Calculated properties

Crystal, Case, Theory, Remark, Result
bare Mo(110) surface, "Mo(CO)6 adsorbed on a full inhibitor layer of trimethoxy(propyl)silane (bound by Si(nPr)(OMe)3 → SiC5H13O2* + CH2O* + ½ H2; 2.0 per nm²), slab cell with a surface area of 1.54 nm²", transition-state theory on optB88-vdW//r2SCAN+rVV10, not checked against measurements; with estimated vibrations, Arrhenius desorption activation energy of the intact molecule at 250 °C 0.60 eV; log10(k_des/s⁻¹) for molecular desorption at 150 °C 9.2; log10(k_des/s⁻¹) for molecular desorption at 250 °C 10.6; log10(k_des/s⁻¹) for molecular desorption at 350 °C 11.5
amorphous Si₃N₄ with 4.3×10¹⁴ cm⁻² NH₂ and 4.3×10¹⁴ cm⁻² NH, "bis(ethylcyclopentadienyl)ruthenium adsorbed on a full inhibitor layer of 1,2,4-triazole (bound by triazole + NH2* → C2H2N3* + NH3; 3.4 per nm²), slab cell with a surface area of 1.16 nm²", transition-state theory on rev-vdW-DF2//r2SCAN+rVV10, not checked against measurements; one patch of a glass that a learned potential made; the slab has a lower form; with estimated vibrations, Arrhenius desorption activation energy of the intact molecule at 250 °C 0.69 eV; log10(k_des/s⁻¹) for molecular desorption at 150 °C 10.0; log10(k_des/s⁻¹) for molecular desorption at 250 °C 11.6; log10(k_des/s⁻¹) for molecular desorption at 350 °C 12.7
amorphous SiO2 with 4.1 OH per nm², "(2,4-dimethylpentadienyl)(ethylcyclopentadienyl)ruthenium adsorbed, 1.45 nm² cell", transition-state theory on HSE06-D3(BJ)//r2SCAN+rVV10, not checked against measurements; one patch of a glass that a learned potential made; the slab has a lower form, Arrhenius desorption activation energy of the intact molecule at 250 °C 1.21 eV; log10(k_des/s⁻¹) for molecular desorption at 150 °C 3.8; log10(k_des/s⁻¹) for molecular desorption at 250 °C 6.6; log10(k_des/s⁻¹) for molecular desorption at 350 °C 8.4; log10(k_des/s⁻¹) for molecular desorption at 450 °C 9.8
amorphous HfO2 with 6.7 OH per nm², "1-hexyne adsorbed, 1.19 nm² cell", transition-state theory on optB88-vdW//r2SCAN+rVV10, not checked against measurements; one patch of a glass that a learned potential made, Arrhenius desorption activation energy of the intact molecule at 250 °C 0.98 eV; log10(k_des/s⁻¹) for molecular desorption at 150 °C 5.4; log10(k_des/s⁻¹) for molecular desorption at 250 °C 7.7; log10(k_des/s⁻¹) for molecular desorption at 350 °C 9.2; log10(k_des/s⁻¹) for molecular desorption at 450 °C 10.2
bare Ru(0001) surface, "tetrakis(dimethylamido)hafnium adsorbed on a full inhibitor layer of benzaldehyde (bound by benzaldehyde → C7H5O* + ½ H2; 2.5 per nm²), slab cell with a surface area of 1.57 nm²", transition-state theory on rev-vdW-DF2//r2SCAN+rVV10, not checked against measurements; with estimated vibrations, Arrhenius desorption activation energy of the intact molecule at 250 °C 0.67 eV; log10(k_des/s⁻¹) for molecular desorption at 150 °C 11.1; log10(k_des/s⁻¹) for molecular desorption at 250 °C 12.7
bare W(110) surface, "tetraisopropoxohafnium adsorbed, slab cell with a surface area of 1.48 nm²", transition-state theory on r2SCAN+rVV10, -, "Arrhenius desorption activation energy of the intact molecule at 250 °C 4.01 eV; lg(A/s⁻¹) for desorption of the undissociated molecule, T = 250 °C 23.0; log10(k_des/s⁻¹) for molecular desorption at 150 °C -24.8; log10(k_des/s⁻¹) for molecular desorption at 250 °C -15.6; log10(k_des/s⁻¹) for molecular desorption at 350 °C -9.5; log10(k_des/s⁻¹) for molecular desorption at 450 °C -5.0"
bare (100) face of TiN, "SiH2I2 adsorbed, slab cell with a surface area of 1.16 nm²", transition-state theory on optB88-vdW//r2SCAN+rVV10, not checked against measurements, Arrhenius desorption activation energy of the intact molecule at 250 °C 2.30 eV; log10(k_des/s⁻¹) for molecular desorption at 150 °C -10.9; log10(k_des/s⁻¹) for molecular desorption at 250 °C -5.6; log10(k_des/s⁻¹) for molecular desorption at 350 °C -2.1; log10(k_des/s⁻¹) for molecular desorption at 450 °C 0.5